Calculated properties

| compound | symmetry | system | theory | remark | result |
|---|---|---|---|---|---|
| Zn2CdMg2Se5 | R3m | (0001)-plane biaxial strain: +0.5% | PBEsol | - | total energy per atom referenced to zero strain 0.373 meV per atom; average in-plane stress (σxx + σyy)/2 (tensile > 0) 0.476 GPa |
| Nb2MnRu | Fm-3m | - | revTPSS | doubtful | mean density of states in a window of roughly ±0.2 eV centred on EF 0.875 states/eV per atom |
| GaY2Sc3N6 | P-6m2 | - | vdW-DF2 | - | conduction-band effective mass 0.57 m₀ |
| Zn2CuMg | P4/mmm | - | PET-OMAD-S (machine-learned potential) | - | bulk elastic modulus 79 GPa |
| Ga3GdO6 | R3 | uniaxially strained by +2.4% along [0001] | HSE06 | - | lowest Γ-point phonon frequency excluding acoustic modes (imaginary reported as negative) 127.7 cm⁻¹ |
| CoTiGe | P63/mmc | - | HSE06 | - | bulk elastic modulus 188 GPa |
| InPd2Zn | Fm-3m | - | PET-OMat-S (machine-learned potential) | - | atomic volume 16.3 A^3/atom |
| ZrHfB4 | Pmma | SL with (m, n) = (2, 2) | BEEF-vdW | - | mean density of states in a window of roughly ±0.4 eV centred on EF 0.098 states/eV per atom |
| SrC2-I | - | - | PBEsol | - | lowest Γ-point phonon frequency excluding acoustic modes (imaginary reported as negative) 194.8 cm⁻¹ |
| ZnHgMgSe3 | Cm | - | TASK | - | conduction-band effective mass 0.19 m₀ |
| PtSn2S4Se2 | P3m1 | - | r2SCAN+D3(BJ) | - | lowest Γ-point phonon frequency excluding acoustic modes (imaginary reported as negative) 22.32 cm⁻¹ |
| ScAuF4 | P4/mmm | - | r²SCAN | without LO-TO splitting | highest optical phonon frequency at Γ 463 cm⁻¹ |